Simulation summary

compound & space group & functional & result & experiment \\
\hline
Cs3OCl & Pnma & r²SCAN+rVV10 shifted to the HSE06 gap & long-wavelength limit of the optical refractive index n∞ 1.80; high-frequency dielectric constant 3.25; real part of the complex refractive index at 589 nm 1.86; Δn (long-wavelength limit) 0.028; birefringence Δn at 589 nm 0.035; constringence 19 & - \\
C13H17ClN2O & P-1 & r²SCAN+rVV10 shifted to the HSE06 gap & long-wavelength limit of the optical refractive index n∞ 1.70; high-frequency dielectric constant 2.90; real part of the complex refractive index at 589 nm 1.73; Δn (long-wavelength limit) 0.201; birefringence Δn at 589 nm 0.227; constringence 32 & - \\
Ca3Mn2O6 & I4/mmm & r²SCAN+U shifted to the HSE06 gap & long-wavelength limit of the optical refractive index n∞ 2.05; high-frequency dielectric constant 4.19; real part of the complex refractive index at 589 nm 2.11; Δn (long-wavelength limit) 0.083; birefringence Δn at 589 nm 0.094; constringence 20 & - \\
LiY(BH4)4 & P-42m & r²SCAN+rVV10 shifted to the HSE06 gap & long-wavelength limit of the optical refractive index n∞ 1.61; high-frequency dielectric constant 2.60; real part of the complex refractive index at 589 nm 1.63; Δn (long-wavelength limit) 0.040; birefringence Δn at 589 nm 0.043; constringence 43 & - \\
Y2Ge2O7 & C2/m & r²SCAN shifted to the HSE06 gap & long-wavelength limit of the optical refractive index n∞ 1.76; high-frequency dielectric constant 3.09; real part of the complex refractive index at 589 nm 1.78; Δn (long-wavelength limit) 0.037; birefringence Δn at 589 nm 0.039; constringence 53 & Y2Ge2O7 (P41212): refractive index 1.84 \\
Ba3Al2UO8 & P-3m1 & r²SCAN+U shifted to the HSE06 gap & long-wavelength limit of the optical refractive index n∞ 1.86; high-frequency dielectric constant 3.46; real part of the complex refractive index at 589 nm 1.89; Δn (long-wavelength limit) 0.048; birefringence Δn at 589 nm 0.049; constringence 37 & - \\
BaSi2B2O8 & Pnma & r²SCAN shifted to the HSE06 gap & long-wavelength limit of the optical refractive index n∞ 1.63; high-frequency dielectric constant 2.67; real part of the complex refractive index at 589 nm 1.64; Δn (long-wavelength limit) 0.001; birefringence Δn at 589 nm 0.001; constringence 84 & refractive index 1.649 (at 589 nm, least principal value) \\
PmSmTb2N4 & P2/m & r²SCAN shifted to the HSE06 gap & long-wavelength limit of the optical refractive index n∞ 3.43; high-frequency dielectric constant 11.7; real part of the complex refractive index at 589 nm 2.78; Δn (long-wavelength limit) 0.017; birefringence Δn at 589 nm 0.008; photon energy hν at the 1 per micron onset of direct absorption 0.86 eV & - \\
chalcopyrite LiGaTe2 & I-42d & r²SCAN+rVV10 shifted to the HSE06 gap & long-wavelength limit of the optical refractive index n∞ 2.60; high-frequency dielectric constant 6.76; real part of the complex refractive index at 589 nm 2.88; Δn (long-wavelength limit) 0.025; birefringence Δn at 589 nm 0.064; photon energy hν at the 1 per micron onset of direct absorption 2.75 eV & - \\
Tl2CdNp3O12 & C2/m & r²SCAN shifted to the HSE06 gap & long-wavelength limit of the optical refractive index n∞ 2.05; high-frequency dielectric constant 4.21; real part of the complex refractive index at 589 nm 2.12; Δn (long-wavelength limit) 0.029; birefringence Δn at 589 nm 0.062; constringence 19 & - \\
ordered Cs2Se0.5S0.5 & P4/mmm & r²SCAN+rVV10 shifted to the HSE06 gap & long-wavelength limit of the optical refractive index n∞ 1.88; high-frequency dielectric constant 3.54; real part of the complex refractive index at 589 nm 1.98; Δn (long-wavelength limit) 0.002; birefringence Δn at 589 nm 0.002; constringence 12 & - \\
Na2Cu2Si4O11 & P-1 & r²SCAN shifted to the HSE06 gap & long-wavelength limit of the optical refractive index n∞ 1.54; high-frequency dielectric constant 2.37; real part of the complex refractive index at 589 nm 1.56; Δn (long-wavelength limit) 0.072; birefringence Δn at 589 nm 0.082; constringence 47 & - \\